Calculations on Mg2La2Pd in I4/mmm (+1.5% biaxial strain in the (001) plane) with HSEsol (remark: doubtful) yield an electronic DOS in a window of about ±0.2 eV centered on the Fermi energy of 0.635 states/eV per atom.
Calculations on Y4Au3Li in P4/mmm, no. 123 (+2.4% biaxial strain parallel to (001)) with HSE06 yield a volume per atom of 24.5 A^3/atom.